Calculated properties

formula, space group, case, method, remark, result
SiCl2N(CH3)2* → N(CH3)2* + SiCl2* on Si-terminated NiSi2(111), -, -, rev-vdW-DF2, this method missed its lab check, activation barrier from the adsorbed reactant 0.46 eV
SiH2I2 adsorbed on bare Ru(0001), -, "coverage 0.99 per nm², reacted: split into Si (on Ru), 2 × H (on Ru) and 2 × I (on Ru), 2 Si-H and 2 I-Si bonds opened", vdW-DF2, -, shortest bond from adsorbate Si to surface Ru 2.36 Å
"bare Cu(111) vs. hydroxylated m-ZrO2(-111), σ(μ-OH) = 4.5 nm⁻²", -, "initial uptake of tetrakis(tert-butoxo)hafnium with no inhibitor, 10 Pa precursor partial pressure", transition-state theory on r2SCAN+rVV10 (no better than guessing on published processes), "this method missed its lab check on sticking probabilities; first steps on ideal surfaces, not a film's selectivity; this approach missed its lab check on selectivity", log10 of the uptake rate on Cu(111) over that on ZrO2 (150 °C) 0.0; log10 of the uptake rate on Cu(111) over that on ZrO2 (250 °C) -1.0
"Pca2₁ ZrO2 with 6.25% Y on cation sites, compensated by vacancies on 1.56% of O sites", -, "(111) film, 0% biaxial strain, Zr30Y2O63 SQS cell, homogeneous polarization switching via Pbcm with O crossing the cation planes", DFT-PBEsol, not checked against measurements, "switching barrier 137.4 meV per formula unit; energy of the reversed state relative to the start, with the dopants left in place 2.4 meV per formula unit; spontaneous polarization (half the charge switched along c) 66.4 μC/cm²"
non-crystalline silicon oxycarbide containing 9 atom % C but no H (simulation cell Si42C10O64), -, "reaction Si-O + H2O → Si-OH + H-O of one molecule with one Si-O bond, minimum from a search over such bonds", r2SCAN+rVV10, "barely checked against measurements; the glass is a bond-switching model; probably about 0.2 eV too low, to judge by coupled cluster on molecules", transition-state energy (relative to the free gas and the empty glass) -0.21 eV
a-Al2O3 (7.2 OH/nm²), -, "reaction O-H* + Hf(NMe2)4 → O-Hf(NMe2)3* + HNMe2 (Hf(NMe2)4 = tetrakis(dimethylamido)hafnium) at a full inhibitor layer of (dimethylamino)trimethylsilane (bound by SiMe3(NMe2) + H* → SiC3H9* + C2H7N; 2.7 per nm²), less one molecule per cell,, 1.11 nm² surface unit cell, gas-phase pressure of 10 Pa", transition-state theory on rev-vdW-DF2//r2SCAN+rVV10, not checked against measurements; one patch of a glass that a learned potential made; the slab has a lower form; with estimated vibrations, "log10 of the net rate per site in s⁻¹, ignoring competing reactions (150 °C) -1.9; log10 of the net rate per site in s⁻¹, ignoring competing reactions (250 °C) -2.8; log10 of the net rate per site in s⁻¹, ignoring competing reactions (350 °C) -3.4"
amorphous indium gallium zinc oxide with an atomic ratio of In:Ga:Zn = 1:3:2, -, "Ga atom (bonded to 4 O at 1.80 to 1.86 Å), pristine, quenched model 5", r2SCAN with semicore states, such values missed their lab check; a learned potential made the glass, quadrupole coupling C_Q of ⁷¹Ga -14.3 MHz
the gas-phase dissociation AlFCl2 → AlFCl + Cl, -, -, B2GP-PLYP-D3(BJ)//ωB97X-D3(BJ), not checked against measurements, bond dissociation energy at 0 K 4.90 eV
"Sn-doped Ge (Fd-3m, 6.8×10²⁰ cm⁻³, 1.56 at.% substitutional Sn)", -, "neutral dopants in a periodic supercell, undoped r2SCAN lattice parameters, without SOC, CBM taken at L", LAK on r2SCAN geometries, not checked against measurements, "dopant scattering potential for electrons (rms matrix element times cell volume, between states 0.96 Å⁻¹ apart and 0.02 eV from the band edge) 58 eV Å³"
"gas-phase reaction e + Mo(CO)2(PH3) → Mo(CO)(PH3)⁻ + CO (dissociative attachment, rearranged anion)", -, -, B2GP-PLYP-D3(BJ)//ωB97X-D3(BJ), not checked against measurements, thermochemical threshold energy at 0 K 0.56 eV
copper, "Fm-3m, cubic", "type-B ledge (close-packed, with a triangular microfacet as its riser) on the (111)-oriented surface, no reconstruction, monolayer-high, from the (331) vicinal surface with 5.1 Å wide terraces", DFT-PBEsol, -, "lowering of the step energy by relaxation (per period) 34 meV; number of missing neighbours per period (within 3.03 Å, beyond the terraces') 2; step period 2.52 Å; step height 2.06 Å"
gas-phase reaction Sb(OEt)3 + NH3 → Sb(NH2)(OEt)2 + EtOH, -, -, r2SCAN-D4//PBE0-D3(BJ), not checked against measurements, reaction enthalpy at 298 K 36.0 kJ/mol
alpha-quartz silica, -, "copper-for-silicon substitution, total magnetization (μB): 3 for q = 0, 2 for q = -1", DD-r2SCAN + one-dimensional multiphonon theory with HSE06 coupling, "the carrier changes its orbital on the way; a real capture probably passes through an excited state; from an extrapolated curve; near or past the s-wave limit, so it only shows fast capture; depends on where the coupling is taken; such values missed their lab check badly, and real capture can be far faster", direct multiphonon capture cross-section at 300 K (hole capture at charge -1) 2.2e-18 cm²
elementary step CCO* + * → CO* + C* on Pt(111), -, -, rev-vdW-DF2, this method missed its lab check, activation barrier from the adsorbed reactant 0.84 eV
orthorhombic Pbcn HfO2, -, "in-plane lattice fixed to the polar phase's (001) plane at -1% biaxial strain, most stable orientation of this phase", HSE06 on r2SCAN+rVV10 geometries, not checked against measurements, energy relative to the polar Pca21 film -17.6 meV per formula unit
a (110) superlattice of perovskite SrTiO3 and BaTiO3, -, "1 and 3 cation planes in turn, stress-free, space group Pm, pseudocubic axes a ≤ b", DFT-PBEsol, "not checked against measurements; the cell is polar, so this may be a frozen ferroelectric's response; omits the quantum motion that keeps real SrTiO3 non-polar", ionic polarization from formal charges 21.2 μC/cm²
Nb4N3, I4/mmm, "Co migration by the vacancy mechanism, on Nb's site, paired with a vacancy of Nb, rich limits set by the pure elements or spontaneous vacancies, ignoring other compounds", PBEsol on r2SCAN geometries, the same calculation in r2SCAN missed its lab check; a lower path may be missing; diffusion in real samples may be far faster, activation energy of diffusion with equilibrium vacancies (Nb-rich) 4.98 eV; activation energy of diffusion with equilibrium vacancies (N-rich) 2.95 eV
the aqueous cleavage of the Ga-N bond of GaCl2(H2O)-NH2 (a cluster model of GaN) by HF, -, "3 further explicit waters, etchant at 1 mol/L, a path on which the metal first binds the new group", ωB97M-V/SMD//B3LYP-D4, "this method missed its lab check; the metal has fewer neighbors than in many solids, so may react far more easily than its film; the metal may hold too few waters; ωB97M-V's barriers on metals are below measured ones", "Gibbs energy barrier at 25 °C (largest rise from the reactants or any minimum reached first) 48.0 kJ/mol; log10 of the Eyring rate per bond in s⁻¹ (25 °C, 1 mol/L of etchant) 4.4"
c-silicon, -, "substitutional scandium impurity, total magnetization (μB): 1 for q = 0, 0 for q = -1", DFT-HSE06, -, transition level above valence band (0/-1) 0.36 eV; transition level below conduction band (0/-1) 0.78 eV
"AlN(0001), with NH2 on three in four of the top Al atoms and NH3 on the rest", -, "reaction N-H* + Hf(NMe2)4 → N-Hf(NMe2)3* + HNMe2 (Hf(NMe2)4 = tetrakis(dimethylamido)hafnium), 1.00 nm² cell, gas at 10 Pa", transition-state theory on optB88-vdW//r2SCAN+rVV10, r2SCAN+rVV10 missed its lab check on sticking probabilities; crowded by its periodic images; includes a surface proton's move; the polar slab has an unscreened field, "log10 of the net rate per site in s⁻¹, ignoring competing reactions (150 °C) -2.9; log10 of the net rate per site in s⁻¹, ignoring competing reactions (250 °C) -3.2; log10 of the net rate per site in s⁻¹, ignoring competing reactions (350 °C) -3.4; log10 of the net rate per site in s⁻¹, ignoring competing reactions (450 °C) -3.5"
isolated neutral Ti–Y atom pair, -, "lowest-energy electronic solution found, head-on encounter, energy as ECM", scalar-relativistic MP2, "not checked against measurements; less sure, as one determinant describes the pair poorly; far from CCSD(T), as second order isn't enough", distance of closest approach (at 3 eV) 1.680 Å
Ni/Si-terminated NiSi(111) with one Si atom 0.3 Å below the surface replaced by P, -, unit cell with b < a < c, r2SCAN+rVV10 on rescaled rev-vdW-DF2 geometries, the same calculation in rev-vdW-DF2 missed its lab check on pure metals, "substitution energy (P taken from gaseous PH3 minus 3/2 H2, Si returned to solid Si) -0.51 eV; segregation energy (from the like site 4.9 Å deep, negative if this site is favored) -0.47 eV"
the reaction Ti(CH3CH(CH3)OH)(CH3CH(CH3)O)3(NH)* → Ti(CH3CH(CH3)O)3(NH)* + CH3CH(CH3)OH* on N/Ti-terminated TiN(100), -, -, optB88-vdW//rev-vdW-DF2, this method puts whole depositions too far uphill, reaction energy (each species adsorbed separately) -0.07 eV
gas-phase dissociation TeMe(NCO)⁺ → TeMe⁺ + NCO, -, -, ωB97M-V//ωB97X-D3(BJ), not checked against measurements, dissociation energy at 0 K 2.70 eV